Formula, Symmetry, Case, Method, Computed electronic band gap [eV]
orthorhombic Mg2CdS2Se, No. 36, "(100) surface plane, film thickness 12.3 Å", HISS, 4.02